At the hybrid DFT (HSE06) level, Mg2LaNi intermetallic (Cmcm) (remark: doubtful: it includes the strain energy of another functional's geometry) shows a formation energy of -0.27 eV/atom.
According to DFT (PBEsol), PdNi2InSb (palladium nickel indium antimonide) (P3m1) (biaxial ε_∥ = +3%, (0001) plane) has a volume of 16.8 Å³/atom.
According to WC, ordered Sn0.25Si0.75 (P3m1) has a density of states within about 0.4 eV of the Fermi level of 0.121 states/eV per atom.
At the HISS level, Ca2MgPt4Ge3 (P-4m2) (-3% biaxial strain in the (110) plane) shows a computed band gap of 0.00 eV.
According to hybrid DFT (HSE06), ordered AlAs0.375Sb0.625 (R3m) (P = 2 GPa) has a volume of 26.1 Å³/atom.
At the DFT (r2SCAN) level, D022 VAl3 shows a density of states within about 0.2 eV of the Fermi level of 0.217 states/eV per atom and a mean Fermi velocity of 2.116 10⁵ m/s.
At the DFT (r2SCAN) level, Mo2TaVSe8 (molybdenum tantalum vanadium selenide) (Pmm2) (remark: doubtful: it includes the strain energy of another functional's geometry) shows a formation energy of -0.78 eV/atom.
At the DFT (r2SCAN) level, Mg3Cu3Sb4 (P-43m) shows a density of 5.144 g/cm³, a mean distance to the nearest neighbour of 2.673 Å, a lattice constant a of 6.234 Å and a mean distance from the Sb site to its 6 nearest neighbours of 2.723 Å.
At the hybrid DFT (HSE06) level, ordered Cs0.5K2.5P (P3m1) shows a computed smallest direct gap of 0.899 eV.
At the TASK level, ullmannite-type IrBiS (-3.6% strain applied along the [001] axis) shows an electron effective mass of 0.41 m_e.
At the DFT (PBEsol) level, Ba3NiO4 (R-3c) (+1% biaxial strain in the (0001) plane) shows a largest spin moment on one atom of 1.249 μB, an energy relative to the unstrained cell of 1.686 meV/atom and a mean in-plane stress, positive in tension of 1.637 GPa.
According to DFT (r2SCAN), LaCoNb2O7Br (P4/mmm) (+0.75% biaxial strain in the (001) plane) has a computed band gap of 0.00 eV.
According to hybrid DFT (HSE06), TiCuB (P-3m1) (+3% biaxial strain in the (0001) plane) has a computed band gap of 0.00 eV.
According to DFT (r2SCAN), NiCu6Al intermetallic (P4/mmm) has a density of states within about 0.2 eV of the Fermi level of 0.404 states/eV per atom, a shear modulus (Hill average) of 62.24 GPa, a Young's modulus (Hill average) of 165.9 GPa, an elastic constant C11 of 206.0 GPa, an elastic constant C12 of 144.2 GPa and an elastic constant C13 of 144.6 GPa.
According to DFT (r2SCAN), Zr4HfSiN2 (P-6m2) (+2.4% biaxial strain in the (0001) plane) has a volume of 17.2 Å³/atom.
According to DFT (r2SCAN), YScTe (P4/nmm) has a density of states within about 0.2 eV of the Fermi level of 0.884 states/eV per atom, a shear modulus (Hill average) of 38.21 GPa, a Young's modulus (Hill average) of 97.36 GPa, an elastic constant C11 of 105.5 GPa, an elastic constant C12 of 61.42 GPa and an elastic constant C13 of 48.85 GPa.